Simulation summary

the fourth transition state in the aqueous cleavage of the Si-Ge bond of SiF3-Ge(SiH3)3 (a cluster model of SiGe) by HF2⁻, 3 further explicit waters, etchant at 1 mol/L, associative path; at this point: H transfer
functional: B3LYP-D4/C-PCM
Si-Ge distance (bond to the leaving group): 4.513 Å
magnitude of the imaginary frequency: 1145 cm-1

1st intermediate of Si-Ge cleavage by aq. HF₂⁻ (Si(GeH₃)(SiH₃)(OH)-GeH₃, cluster model for SiGe), 3 further explicit waters, etchant at 1 mol/L, associative path; at this point: adduct
functional: B3LYP-D4/C-PCM
Si-Ge distance (bond to the leaving group): 2.553 Å
Si-F distance (new bond): 1.809 Å
angle between the new bond and the bond to the leaving group: 176 degrees

the second intermediate in the aqueous cleavage of the Si-Ge bond of SiH3-GeH3 (a cluster model of SiGe) by OH⁻ with N(CH3)4⁺, 3 further explicit waters, etchant at 1 mol/L, its parts already together, associative path; at this point: with the bond broken and a new group on the center
functional: B3LYP-D4/C-PCM
Si-Ge distance (bond to the leaving group): 7.591 Å
Si-O distance (new bond): 1.651 Å
angle between the new bond and the bond to the leaving group: 35 degrees

first transition structure for hydrolytic Si–Ge bond scission aided by NH₃ in Si(GeH₃)₂(OH)-GeH₃ (a molecular model of SiGe) in aqueous medium, 3 further explicit waters, etchant at 1 mol/L, direct path with no adduct; at this point: Si-O forms, Si-Ge breaks and H transfer
functional: B3LYP-D4/C-PCM
Si-Ge distance (bond to the leaving group): 2.585 Å
magnitude of the imaginary frequency: 688 cm-1
Si-O distance (forming bond): 1.896 Å
angle between the forming bond and the bond to the leaving group: 180 degrees

TS3 for Si–Ge cleavage by HF in the SiGe cluster model Si(OH)₂F-GeH₃ in aqueous solution, 3 further explicit waters, etchant at 1 mol/L, associative path; at this point: 2 H transfers
functional: B3LYP-D4/C-PCM
Si-Ge distance (bond to the leaving group): 4.121 Å
magnitude of the imaginary frequency: 665 cm-1

the first transition state in the aqueous cleavage of the Si-Ge bond of Si(SiH3)2(OH)-GeH3 (a cluster model of SiGe) by OH⁻, 3 further explicit waters, etchant at 1 mol/L, associative path; at this point: Si-O forms and H transfer
functional: B3LYP-D4/C-PCM
Si-Ge distance (bond to the leaving group): 2.400 Å
magnitude of the imaginary frequency: 655 cm-1
Si-O distance (forming bond): 2.738 Å
angle between the forming bond and the bond to the leaving group: 78 degrees

TS2 of Si–Ge bond oxidation by H₂O₂(aq), Si(GeH₃)(OH)₂–GeH₃ model cluster of SiGe, 6 further explicit waters, etchant at 1 mol/L, multistep oxidation; at this point: Ge-O forms, Si-Ge breaks, O-O breaks and 2 H transfers
functional: B3LYP-D4/C-PCM
Si-Ge distance (bond to the leaving group): 2.509 Å
magnitude of the imaginary frequency: 449 cm-1

first transition state in the aqueous cleavage of the Si-Ge bond of Si(GeH3)3-GeH3 (a cluster model of SiGe) by F⁻ with NH4⁺, 3 further explicit waters, etchant at 1 mol/L, its parts already together, associative path; at this point: Si-F forms
functional: B3LYP-D4/C-PCM
Si-Ge distance (bond to the leaving group): 2.388 Å
magnitude of the imaginary frequency: 102 cm-1
Si-F distance (forming bond): 2.201 Å
angle between the forming bond and the bond to the leaving group: 85 degrees

intermediate IM2 in the Si-Ge bond-breaking reaction of OH⁻(aq) with the SiGe model cluster Si(GeH₃)(OH)₂-GeH₃, 1 further explicit water, etchant at 1 mol/L, associative path; at this point: with the bond broken and a new group on the center
functional: B3LYP-D4/C-PCM
Si-Ge distance (bond to the leaving group): 4.128 Å

initial intermediate of water attack on the Si-Ge bond in SiF₃-Ge(SiH₃)₃, a cluster model for SiGe, in aqueous solution, 3 further explicit waters, in pure water, associative path; at this point: adduct
functional: B3LYP-D4/C-PCM
Si-Ge distance (bond to the leaving group): 2.395 Å
Si-O distance (new bond): 1.694 Å
angle between the new bond and the bond to the leaving group: 123 degrees

1st intermediate of Si-Ge cleavage by aq. HF₂⁻ (Si(GeH₃)(OH)₂-GeH₃, cluster model for SiGe), 4 further explicit waters, etchant at 1 mol/L, associative path; at this point: adduct
functional: B3LYP-D4/C-PCM
Si-Ge distance (bond to the leaving group): 2.492 Å
Si-F distance (new bond): 1.795 Å
angle between the new bond and the bond to the leaving group: 177 degrees

second transition state for NH₃-assisted hydrolysis of the Si–Ge bond in the SiGe cluster model SiH(GeH₃)₂-GeH₃ in aqueous solution, 3 further explicit waters, etchant at 1 mol/L, direct path with no adduct; at this point: H transfer
functional: B3LYP-D4/C-PCM
Si-Ge distance (bond to the leaving group): 4.099 Å
magnitude of the imaginary frequency: 1300 cm-1